Computed values

Crystal & Symmetry & System & Method & Remark & Result \\
\hline
BaCa4Cd & P4/mmm & +3% biaxial strain in the (001) plane, other dimensions held & r2SCAN & - & mean density of states in a window of roughly ±0.2 eV centred on E$_{F}$ 1.032 states/eV per atom; strain energy 9.174 meV atom⁻¹; half-trace of the in-plane stress tensor (compression negative) 1.114 GPa \\
Mg$_{3}$Zn$_{3}$Se$_{5}$Te & P3m1 & - & PBEsol & - & lowest zone-centre optic mode frequency (negative when imaginary) 25.49 cm-1 \\
CaRuGa$_{2}$ & P4/mmm & - & PET-OMAD-S (machine-learned potential) & - & c$_{44}$ 66.85 GPa; ν$_{H}$ 0.251; longitudinal wave speed c$_{L}$ in a polycrystal 4.902 km/s; polycrystalline transverse sound velocity 2.828 km/s; elastic-constant Debye temperature T$_{D}$ 361.6 K \\
trigonal NaLiZnSe2 & P3m1, No. 156 & - & WC & - & formation energy per atom -0.98 eV/atom \\
TaWRu3 & Cmcm & - & r2SCAN & - & formation energy per atom -0.05 eV/atom \\
NdFeSi3 & Fmm2 & - & r2SCAN & - & cell volume per atom 16.3 Å3/atom \\
chalcopyrite zinc silicon nitride & - & +2% biaxial strain in the (110) plane & HSE06 & - & lattice constant a 4.468 Å; c-axis length 8.454 Å; density ρ 4.784 g cm⁻³; mean NN distance 1.828 Å; shortest Si nearest-neighbour distance 1.755 Å; longest Si–neighbour distance in the first coordination sphere 1.764 Å \\
Mg3BN3 & P4/mmm & at 12 GPa & PET-MAD-S 1.6 (machine-learned potential) & without LO-TO splitting & ω$_{max}$(Γ) 1842 cm-1 \\